| Formula | System | Method | Remark | Result |
|---|---|---|---|---|
| polar orthorhombic (Pca21) HfO2 with Ce on 6.25% of the cation sites | (001) film at -3% biaxial strain, one quasi-random Hf30Ce2O64 cell, uniform polarization reversal through the tetragonal structure | r2SCAN+rVV10 | this method missed its lab check; real films switch at far lower fields | intrinsic coercive field from max. dE/dP along the path, forward switching 18.2 MV/cm; Ec (intrinsic, max. path slope, backward) 17.8 MV/cm |
| reaction of [Zn(H2O)6]²⁺ with C2H3O2⁻ in water to give [Zn(C2H3O2)(H2O)5]⁺ and H2O | ligand, in any protonation state: acetate | LC-ωPBE-D3(BJ)/SMD//B3LYP-D4 with no outer waters | the same calculation in ωB97M-V/SMD missed its lab check; the method's mean absolute error on like measurements is 8.8 log units | base-10 logarithm of the binding constant K at 25 °C 7.0 |